First-principles data

Calculations on NiAs-type scandium monotelluride with r2SCAN+rVV10 yield a volumetric mass density of 5.66 g cm⁻³, an E_hull (compound itself excluded from the hull) of -16 meV/atom, a cohesive energy of 4.72 eV/atom and a N(E_F) of 0.68 per eV per atom. In the lab, it shows a density of 5.65 g/cm³ (hexagonal, 298 K).
With DFT-PBEsol, we obtain for orthorhombic Cr16SiB15 [Amm2, no. 38] a volumetric mass density of 6.33 g cm⁻³ and a N(E_F) of 0.67 per eV per atom.
Calculations on LiMnPd14S16 [Cm] with DFT (r2SCAN) yield a volumetric mass density of 6.12 g cm⁻³, an E_hull (compound itself excluded from the hull) of 31 meV/atom and a cohesive energy of 3.94 eV/atom.
With r2SCAN+rVV10, we obtain for Y7SbI24 [R3] a volumetric mass density of 4.67 g cm⁻³, an E_hull (compound itself excluded from the hull) of 1 meV/atom and a cohesive energy of 3.59 eV/atom.
Calculations on AlB2-type lutetium diboride [P6/mmm, no. 191] with DFT (r2SCAN) yield a volumetric mass density of 9.79 g cm⁻³, an E_hull (compound itself excluded from the hull) of -170 meV/atom, a cohesive energy of 6.34 eV/atom and a N(E_F) of 0.26 per eV per atom. As measured, LuB2 (P6/mmm) has a density of 9.76 g/cm³ (AlB2 type, calculated from lattice constants).
Calculations on orthorhombic Pd2Hg2PbTe [Cmcm, no. 63] with DFT (r2SCAN) yield a volumetric mass density of 11.23 g cm⁻³, an E_hull (compound itself excluded from the hull) of 123 meV/atom, a cohesive energy of 2.56 eV/atom and a N(E_F) of 0.26 per eV per atom.
With DFT (r2SCAN), we obtain for orthorhombic CsRbSmYS4 [Pmma, no. 51] a volumetric mass density of 4.19 g cm⁻³ and an E_hull (compound itself excluded from the hull) of 11 meV/atom.
With DFT (r2SCAN), we obtain for monoclinic Sr2MgTaO5F [Cm, no. 8] a volumetric mass density of 6.20 g cm⁻³, an E_hull (compound itself excluded from the hull) of 53 meV/atom and a cohesive energy of 6.19 eV/atom.